Simulation summary

We ran r2SCAN on NiPdCu8In2 in Immm and found that its average nearest-neighbor distance around Ni (CN = 14) is 2.678 Å.